Simulation summary

compound	space group	system	theory	remark	result
Ge-I	-	substitutional O	HSE06 hybrid DFT	an unsure finite-size correction; a less sure level; this method missed its lab check on levels	zero-phonon line (ZPL) for electron capture at q = 0 0.51 eV
C	Fd-3m	interstitial H	DD-RSH-CAM	not checked against measurements	zero-phonon line (ZPL) for electron capture at q = +1 3.82 eV; Franck–Condon shift for electron capture at charge +1 1.24 eV; mean phonon energy ħω for electron capture at q = +1 111 meV; lower bound on the electron–phonon coupling strength (Huang–Rhys S) for electron capture at defect charge +1 11.2; classical energy barrier to non-radiative electron capture by the defect in charge state +1 1.35 eV; PL peak position for radiative electron capture by the +1 charge state 2.58 eV
rhombohedral AlF₃	-	substitutional Co impurity at the Al site	r2SCAN with HSE06 band edges	this method missed its lab check on levels	zero-phonon line (ZPL) for electron capture at q = 0 5.35 eV; Franck–Condon shift for electron capture at charge 0 1.41 eV; mean phonon energy ħω for electron capture at q = 0 85 meV; lower bound on the electron–phonon coupling strength (Huang–Rhys S) for electron capture at defect charge 0 16.6; classical energy barrier to non-radiative electron capture by the defect in charge state 0 2.75 eV; PL FWHM (300 K, electron capture, initial charge 0) 0.85 eV
zinc-blende SiC	-	substitutional Hf impurity at the C site	r2SCAN with HSE06 band edges	a charge may not be stable	ZPL for capture of a valence-band hole (initial charge state +1) 1.65 eV; Franck–Condon relaxation energy on hole trapping by the +1 charge state 0.44 eV; avg. phonon energy (h⁺ capture at q = +1) 50 meV; HR factor S, lower limit (h⁺ capture, charge state +1) 8.8; classical hole capture barrier (q = +1) 0.83 eV; emission FWHM at 300 K for hole capture in charge state +1 0.40 eV
3R-MoS₂	-	substitutional Sb impurity at the Mo site	r2SCAN+rVV10 with HSE06 band edges	this method missed its lab check on levels	zero-phonon line (ZPL) for electron capture at q = 0 1.12 eV; Franck–Condon shift for electron capture at charge 0 0.04 eV; PL FWHM (300 K, electron capture, initial charge 0) 0.10 eV
triclinic ordered Hf₀.₅Zr₀.₅O₂	P1̄	substitutional Cr impurity at the Hf site, ordered phase of the alloy	DD-RSH-CAM	this method missed its lab check on levels	ZPL for capture of a valence-band hole (initial charge state -2) 4.97 eV; Franck–Condon relaxation energy on hole trapping by the -2 charge state 2.27 eV; avg. phonon energy (h⁺ capture at q = -2) 49 meV; HR factor S, lower limit (h⁺ capture, charge state -2) 46.1; classical hole capture barrier (q = -2) 0.80 eV; free-to-bound emission peak (radiative hole capture, initial q = -2) 2.69 eV
m-ZrO₂	-	substitutional H impurity at the O site, at the 4e position, surrounded by 3 zirconium and 1 oxygen atoms averaging 2.21 Å away	r2SCAN with HSE06 band edges + a polaron self-interaction correction	a charge may not be stable; this method missed its lab check on levels	ZPL for capture of a valence-band hole (initial charge state 0) 4.62 eV; Franck–Condon relaxation energy on hole trapping by the 0 charge state 0.76 eV; avg. phonon energy (h⁺ capture at q = 0) 72 meV; HR factor S, lower limit (h⁺ capture, charge state 0) 10.5; classical hole capture barrier (q = 0) 4.87 eV; emission FWHM at 300 K for hole capture in charge state 0 0.59 eV
bixbyite Y₂O₃	-	substitutional B impurity at the O site	HSE06 hybrid DFT	-	ZPL for capture of a valence-band hole (initial charge state +3) 2.94 eV; Franck–Condon relaxation energy on hole trapping by the +3 charge state 2.83 eV
In3AlAs4	P-43m	Mo on Al's site, an ordered alloy	DD-RSH-CAM	-	ZPL for capture of a valence-band hole (initial charge state 0) 0.96 eV; Franck–Condon relaxation energy on hole trapping by the 0 charge state 0.23 eV; avg. phonon energy (h⁺ capture at q = 0) 21 meV; HR factor S, lower limit (h⁺ capture, charge state 0) 11.0; classical hole capture barrier (q = 0) 0.58 eV; free-to-bound emission peak (radiative hole capture, initial q = 0) 0.73 eV
monoclinic Al₇BN₈	Cm	substitutional Zr impurity at the B site, ordered phase of the alloy	DD-RSH-CAM	this method missed its lab check on levels	ZPL for capture of a valence-band hole (initial charge state 0) 4.65 eV; Franck–Condon relaxation energy on hole trapping by the 0 charge state 0.83 eV; avg. phonon energy (h⁺ capture at q = 0) 82 meV; HR factor S, lower limit (h⁺ capture, charge state 0) 10.1; classical hole capture barrier (q = 0) 4.43 eV; free-to-bound emission peak (radiative hole capture, initial q = 0) 3.82 eV
HfO2	P42/nmc	interstitial Fe	r2SCAN with HSE06 band edges	a lower state may be missing	zero-phonon line (ZPL) for electron capture at q = +3 3.59 eV; Franck–Condon shift for electron capture at charge +3 1.06 eV; mean phonon energy ħω for electron capture at q = +3 65 meV; lower bound on the electron–phonon coupling strength (Huang–Rhys S) for electron capture at defect charge +3 16.3; classical energy barrier to non-radiative electron capture by the defect in charge state +3 1.51 eV; PL FWHM (300 K, electron capture, initial charge +3) 0.67 eV
cubic BAs	F-43m	O on As's site	HSE06 hybrid DFT	this method missed its lab check on levels	ZPL for capture of a valence-band hole (initial charge state -1) 1.14 eV; Franck–Condon relaxation energy on hole trapping by the -1 charge state 0.18 eV; avg. phonon energy (h⁺ capture at q = -1) 54 meV; HR factor S, lower limit (h⁺ capture, charge state -1) 3.3; classical hole capture barrier (q = -1) 1.32 eV; free-to-bound emission peak (radiative hole capture, initial q = -1) 0.96 eV
orthorhombic Ta₃N₅	Cmcm	interstitial Cu atom	r2SCAN with HSE06 band edges	a lower state may be missing	zero-phonon line (ZPL) for electron capture at q = +2 1.70 eV; Franck–Condon shift for electron capture at charge +2 0.46 eV; mean phonon energy ħω for electron capture at q = +2 59 meV; lower bound on the electron–phonon coupling strength (Huang–Rhys S) for electron capture at defect charge +2 7.7; classical energy barrier to non-radiative electron capture by the defect in charge state +2 0.84 eV; PL FWHM (300 K, electron capture, initial charge +2) 0.43 eV
sinoite (Si₂ON₂)	-	substitutional Pb impurity at the Si site	r2SCAN with HSE06 band edges	-	ZPL for capture of a valence-band hole (initial charge state -2) 3.69 eV; Franck–Condon relaxation energy on hole trapping by the -2 charge state 1.66 eV; avg. phonon energy (h⁺ capture at q = -2) 39 meV; classical hole capture barrier (q = -2) 0.62 eV; emission FWHM at 300 K for hole capture in charge state -2 0.75 eV
alpha-quartz SiO2	P3221	Hf on Si's site	r2SCAN with HSE06 band edges + a polaron self-interaction correction	-	zero-phonon line (ZPL) for electron capture at q = +1 6.96 eV; Franck–Condon shift for electron capture at charge +1 3.64 eV; mean phonon energy ħω for electron capture at q = +1 46 meV; classical energy barrier to non-radiative electron capture by the defect in charge state +1 0.76 eV; PL FWHM (300 K, electron capture, initial charge +1) 1.14 eV
α-Al₂O₃	-	substitutional Zr impurity at the Al site	r2SCAN with HSE06 band edges	this method missed its lab check on levels	ZPL for capture of a valence-band hole (initial charge state 0) 6.26 eV; Franck–Condon relaxation energy on hole trapping by the 0 charge state 1.17 eV; avg. phonon energy (h⁺ capture at q = 0) 91 meV; HR factor S, lower limit (h⁺ capture, charge state 0) 12.8; classical hole capture barrier (q = 0) 5.55 eV; emission FWHM at 300 K for hole capture in charge state 0 0.79 eV